Compound	Symmetry	Functional	Formation energy [eV per atom]
Ba7Ru16VO48	P31m, #157	DFT-r2SCAN	-1.61